Calculated properties

B1 lead monoselenide, H at the Se position (H_Se), best-case growth conditions for incorporation, μ_H = -0.71 eV and μ_Se = -1.33 eV with the elemental standard states as zero by r2SCAN+rVV10 with HSE06 band edges + a hydrogenic model with r2SCAN's band mass (remark: not checked against measurements) → formation energy (charge 0, Fermi level at VBM) 2.18 eV
gas-phase dissociative ionization e⁻ + Sc(vinyl)3 → Sc(vinyl)2 + C2H3⁺ + 2 e⁻ by r2SCAN-D4//ωB97X-D3(BJ) (remark: not checked against measurements) → thermodynamic threshold (T = 0 K) 12.16 eV
zinc-blende gallium monophosphide, O–S defect pair (O_P–S_P), charge +1, spin 1/2, about Cs symmetry, nucleus: Ga with 2 P at 2.37 Å and 1 S at 2.46 Å, with the most spin by DD-PBE0 on HSE06 geometries (remark: this charge is never the stable one; the isotropic part lacks core polarization) → gallium-69 contact hyperfine constant 2439 MHz, axial hyperfine coupling constant b of ⁶⁹Ga (with A∥ = a + 2b) 72.8 MHz
columbium (Nb) in Im-3m, sulfur replacing niobium at the pure screw (1/2)⟨111⟩ dislocation, Burgers vector b = 1/2⟨111⟩, ξ = ⟨111⟩, linear defect density of 1 per 8.5 Å by PBEsol → S nearest-neighbour distance in bulk 2.50 Å, Löwdin charge of S in the bulk -0.10 e
cobalt disilicide (CoSi2) in Fm-3m, (111) cleavage with Mn replacing Co atoms at the fracture plane, fluorite (C1) structure, 2.05 Mn atoms/nm², i.e. 1 per 4 primitive cells of the cleavage plane, no net charge in the cell, fracture between atomic planes separated by 1.53 Å, both surfaces terminated by Si by RPBE on rescaled r2SCAN geometries (remark: not checked against measurements) → change in rigid work of separation per Mn atom relative to the pure crystal -0.24 eV, rigid-block cohesive strength estimated at the separation of maximum traction in r2SCAN 24.9 GPa, relative change in maximum cleavage stress with respect to the pristine crystal, estimated at the separation where the r²SCAN traction peaks -1.2 %
interstitial O near the interface of SiO2 on 4H-SiC(11-20), 1.0 Å into the amorphous SiO2 from interface 2, bonded to 2 Si at charge +2, bonded to 2 Si at charge -2 by HSE06 (remark: one site in one model; includes a wider rearrangement of the stack; its rebonding leaves an atom further out short of a bond; the defect moves or rebonds away from this site; its depth differs with its charge; this method missed its lab check) → defect effective U parameter centered on charge state 0 1.08 eV
reaction Si3H8* → SiH3SiH2* + SiH3* on Ru/Si-terminated CsCl-type RuSi(110) precovered with 7.2 Cl per nm², A = 0.97 nm² by r2SCAN+rVV10//rev-vdW-DF2 (remark: the same calculation in rev-vdW-DF2 missed its lab check on clean surfaces' barriers; the surface itself rearranges; an adsorbate has partly split; the layer rearranges into a higher form than its reference, and a lower one may exist; only an estimate, as no saddle converged) → activation barrier for the back reaction starting from separately adsorbed products 0.74 eV
Ti2N in P42/mnm, Br trapped at a vacancy of Ti, Br next to 4 N and 5 Ti, including the vacancy's formation, Br taken from Br2 gas, removed Ti referred to the pure element by PBEsol on rescaled r2SCAN geometries (remark: not checked against measurements) → energy of solution ΔE_sol (ZPE not included) 4.07 eV, solution energy including r2SCAN zero-point energy 4.09 eV
amorphous LaAlO3, one Ar atom, at one cell's bottleneck, in a ring of 4 Al, 2 La and 6 O atoms, centred 1.13 Å from the nearest atom of the undisturbed glass, closest contact Ar to O 2.59 Å by transition-state theory on r2SCAN+rVV10 (remark: not checked against measurements; a learned potential made the glass; bonds of the glass change; uncertain by an order of magnitude or more; a real film may be far more permeable) → log₁₀[P/(mol m⁻¹ s⁻¹ Pa⁻¹)] (that cell, dilute gas, 25 °C) -75.3, log₁₀[P/(mol m⁻¹ s⁻¹ Pa⁻¹)] (that cell, dilute gas, 200 °C) -52.7, log₁₀[P/(mol m⁻¹ s⁻¹ Pa⁻¹)] (that cell, dilute gas, 400 °C) -41.3
hexagonal lanthanum sesquioxide, Si–Sr defect pair (Si_La–Sr_La), charge +1, spin 1/2, about C1 symmetry, nucleus: La with 7 O at 2.34 to 2.77 Å, 2.77 Å from the atom with the most spin by HSE06 (remark: a lower, rearranged state exists) → Voronoi spin population of the atom -0.005 electrons, l = 1 component of the spin population in the atom's PAW sphere -0.001 electrons, integrated d spin density inside the atomic PAW sphere -0.002 electrons
carborundum (SiC) in P63mc, P dopant on the C sublattice at the Si core of the 90° Shockley partial on the basal plane, 4H polytype, Burgers vector 1/3⟨1-100⟩, line along ⟨11-20⟩, glide plane (0001), core structure: glide set, with the single-period reconstruction, one defect per 12.3 Å of line by r2SCAN (remark: this method missed its lab check in Si) → binding energy to the dislocation in charge state +1 (positive = attractive) 1.66 eV
single Ag atom adsorbed on Cu(100) at a biaxial strain of −1.5% by transition-state theory on r2SCAN+rVV10 (remark: not checked against measurements) → jump rate per path along the easiest diffusion direction at 25 °C 310000 s⁻¹, jump rate per path along the easiest diffusion direction at 100 °C 7.4e+06 s⁻¹, jump rate per path along the easiest diffusion direction at 250 °C 2.8e+08 s⁻¹, jump rate per path along the easiest diffusion direction at 400 °C 2.1e+09 s⁻¹
the gas-phase dissociative electron attachment e⁻ + Pd(OH)(hfac) → Pd(hfac)⁻ + OH, hfac: hexafluoroacetylacetonato by B2GP-PLYP-D3(BJ)//ωB97X-D3(BJ) (remark: not checked against measurements) → thermodynamic threshold (T = 0 K) 0.37 eV
aqueous cleavage of the Si-As bond of SiH2(OH)-AsH2 (a cluster model of arsenic-doped silicon) by water (helped by NH3), 3 extra explicit H2O, [etchant] = 1 M, associative pathway by ωB97M-V/SMD//B3LYP-D4 (remark: this method missed its lab check) → ΔE_el(separated reactants → reactant complex) -42.0 kJ/mol, E_elec rel. to isolated reactants (TS1, Si-O formation/H transfer) -1.5 kJ/mol, ΔE_elec of the first intermediate (adduct) vs. separated reactants -29.2 kJ/mol, electronic energy of the silicon–arsenic bond cleavage transition state (TS2) referenced to the infinitely separated reactants -29.4 kJ/mol, electronic energy of the second intermediate (bond cleaved, new group on the central atom) relative to the separated reactants -58.0 kJ/mol, electronic energy of the third saddle point (H transfer) relative to the separated-reactant limit -32.4 kJ/mol
clean MgO(100) surface, C atom (bonded to H, O and 2 C; one of 4 alike) of intact adsorbed Ti(OiPr)4, adsorption density 0.57 nm⁻² by PBEsol ΔSCF on r2SCAN+rVV10 geometries (remark: its lab check passed, but had no case like this) → C 1s binding energy (referenced to the vacuum level of the adsorbate-free surface, calibrated to one measured line) 290.78 eV
layered hexagonal (held flat) AlN with Ca on 16.7% of the cation sites and Hf on 16.7% of the cation sites, clamped to the wurtzite phase's (0001) plane at +3% biaxial strain, one quasi-random Al32Ca8Hf8N48 cell by HSE06 on r2SCAN+rVV10 geometries (remark: this method missed its lab check) → calculated band gap E_g (counting any defect levels) 1.89 eV
am-SiO2 with a surface OH concentration of 4.1 per nm², surface O atom (bonded to Si, and to Al of the adsorbate; 0.6 Å below the adsorbate-free surface's top heavy atom; one of 2 alike) beside the adsorbed product of the step O-H* + O-AlBr2* → (O)2AlBr* + HBr (earlier: AlBr3 monomer binds at O-H and loses Br as HBr), adsorption density 0.69 nm⁻² by PBEsol ΔSCF on r2SCAN+rVV10 geometries (remark: its lab check passed, but had no case like this; one small patch, and a learned potential made the glass; the surface is metastable, as it has a lower form; the product may have lower forms) → O 1s binding energy (referenced to the vacuum level of the adsorbate-free surface, calibrated to one measured line) 537.10 eV, O 1s BE shift from the substrate signal -1.06 eV
CH3CHCHC(CH3)O* → CH3CCHC(CH3)O* + H* step on the (101) face of Al/Cu-terminated θ-CuAl2 by optB88-vdW//rev-vdW-DF2 (remark: not checked against measurements; the surface itself rearranges) → reaction energy with each species adsorbed separately 0.31 eV
H-terminated Si(110) (apart from the reaction site), gain peak (mostly the Si-H stretch of SiH3 bonded to Si; the lower in wavenumber of 2 such) in the infrared difference spectrum (after less before, reacting groups only, field normal to the surface, 20 cm-1 line width) of the step SiH3CH3(g) → SiH3* + CH3* (at two bonded surface atoms (bare Si and bare Si)), simulation cell of 1.3 nm² by r2SCAN+rVV10 (remark: the product may have lower forms) → wave number (harmonic) 2186 cm^-1
hydroxylated m-HfO2(001) slab with 7.6 bridge-bonded OH per nm² of surface, surface O atom (bonded to 2 Hf, and to Sn of the adsorbate; 0.1 Å below the adsorbate-free surface's top heavy atom) beside reacted Sn(NMe2)4 (turned into C8H25N4Sn (with H from the slab, on Hf and O)), adsorption density 0.95 nm⁻² by HSE06 ΔSCF on r2SCAN+rVV10 geometries (remark: its lab check passed, but had no case like this; other products may be lower) → O 1s binding energy (referenced to the vacuum level of the adsorbate-free surface, calibrated to one measured line) 535.15 eV, O 1s BE shift from the substrate signal -0.16 eV
F impurity at the fcc Rh Σ9 (114)[1-10] symmetric tilt GB, on Rh sites, solute coverage 3.26 atoms/nm² by r2SCAN (remark: the solute changed the boundary's structure) → minimum F–Rh separation 2.08 Å, fluorine solute charge by Bader partitioning -0.66 e, expansion normal to the boundary relative to the clean boundary -0.03 Å
intermediate of the gas-phase ligand exchange Ti(CH3)2Cp2 + AlH3 → TiH(CH3)2Cp + AlH2Cp, singlet, with both the reactant and the product bonds by PBE0-D3(BJ)//ωB97X-D3(BJ) (remark: not checked against measurements) → enthalpy change from the free reactants at 298 K -17.5 kJ/mol
magnesium aluminium oxide spinel, Ta at the Mg position (Ta_Mg) by HSE06 → zero-phonon line energy E_ZPL for capture of a hole by the defect with charge +2 3.79 eV, reorganization energy for hole capture by the q = +2 defect 1.36 eV, mean energy of the phonons coupled to hole capture by a centre of charge +2 94 meV, lower bound on the HR factor for hole capture at charge +2 14.5, classical NMP hole-capture barrier (initial charge state +2) 1.09 eV, luminescence band maximum for radiative capture of a hole by the defect with charge +2 2.43 eV
reaction Si2H6* → 2 SiH3* on Co/Si-terminated CoSi(100) precovered with 3.2 Me-amd per nm², 1.56 nm² cell, Me-amd: N,N'-dimethylacetamidinate by harmonic transition-state theory on RPBE//rev-vdW-DF2 (remark: it may split as it lands; the layer has a lower arrangement that the search missed; the saddle has no imaginary mode on a rigid slab; the reactant is unbound in this method, so this means little) → 200 °C forward rate constant, log10(k/s⁻¹) 8.4, 300 °C forward rate constant, log10(k/s⁻¹) 9.2, 400 °C forward rate constant, log10(k/s⁻¹) 9.7
tetragonal (P42/nmc) Hf0.5Zr0.5O2 with Y on 9.38% of the cation sites and V on 9.38% of the cation sites, stress-free, one quasi-random Hf13Zr13Y3V3O64 cell by HSE06 (remark: not checked against measurements; the tetragonal cell is distorted, and is tetragonal only on average) → ε_∞ (mean) 4.61
6-layer WS2 with AbA BcB AbA BcB CaC AbA stacking, bottom-up stacking notation, uppercase anions by r2SCAN+rVV10 (remark: not checked against measurements) → proportion of the valence-band-edge state localised in layer 6 from the bottom 12 %, conduction band edge at a fraction 0.53 of the path from Γ to K with respect to the vacuum level above the slab -4.194 eV, layer 1 character of the conduction-band minimum (bottom layer = 1) 10 %, layer 2 character of the conduction-band minimum (bottom layer = 1) 22 %, layer 3 character of the conduction-band minimum (bottom layer = 1) 38 %, layer 4 character of the conduction-band minimum (bottom layer = 1) 22 %
amorphous In-Ga-Zn oxide (In:Ga:Zn = 10:1:1), hydroxyl's O at interstitial H (charge -1; with two electrons trapped on metals) by HSE06 on r2SCAN geometries (remark: such values missed their lab check; a learned potential made the glass; most sites may ionize in a larger cell; some sites aren't minima in HSE06; most sites include a lasting rearrangement of the glass; most sites are probably less stable than at charge +1) → ¹⁷O C_Q magnitude (mean of the 8 sites with 2 In and 1 Zn neighbors) 5.46 MHz, average of abs(C_Q) for oxygen-17 over the 10 sites where it is bound to 3 In 5.36 MHz
elemental tantalum (Ta) in Im-3m, substitutional Os (Ta site) at the 1/2⟨111⟩ dislocation of edge character, Burgers vector b = 1/2⟨111⟩, ξ = ⟨112⟩, glide on (110), linear defect density of 1 per 8.0 Å by PBEsol (remark: the same calculation in r2SCAN missed its lab check) → binding energy to the dislocation (positive = attractive) 0.08 eV
adsorbate-free monoclinic ZrO2(-111) surface, ordered monolayer of the phosphonic acid C6H6F9O3P (R-PO(OH)2 → RPO3H* + H*, R = 1H,1H,2H,2H-perfluorohexyl, H* on a surface anion), coverage 3.38 molecules nm⁻², 3 per surface cell by rev-vdW-DF2 (remark: not checked against measurements) → reaction energy per molecule relative to the uncoated surface and gas-phase molecules (negative = favorable) -3.39 eV, ΔE_rxn per unit area (vs uncoated surface + gas, negative if exothermic) -11.5 eV/nm²
amorphous indium-zinc oxide (1:5 In:Zn), O atom (bonded to 1 In and 3 Zn; 2.99 Å from the defect) at an O vacancy (charge 0; the missing O was bonded to 1 In and 3 Zn; nearest metals Zn at 1.3 Å, Zn at 1.5 Å, Zn at 2.1 Å, In at 2.6 Å and In at 3.4 Å) by r2SCAN (remark: such values missed their lab check; a learned potential made the glass; includes a lasting rearrangement of the glass) → nuclear quadrupole coupling constant C_Q of ¹⁷O 2.22 MHz, electric field gradient asymmetry parameter 0.78
orthorhombic (Pca2_1) Hf0.5Zr0.5O2(001) ferroelectric capacitor with Ti-terminated TiN(111) electrodes at zero bias, 8 cation planes thick, ordered alloy, rock-salt TiN strained to fit the film, abrupt single-domain model, polarization counted from cubic fluorite, with Hf in place of all the outermost cations at its top interface by PBEsol on r2SCAN+rVV10 geometries (remark: not checked against measurements; such voltages were far off in lab checks, mostly with the wrong sign) → V_bi at D = 0 (top electron barrier minus bottom) 0.25 V
MgZnSe2 in P-4m2, Te on Se's site, an ordered alloy by r2SCAN+rVV10 → QTAIM charge of the Te atom with the defect in the 0 charge state -1.10 e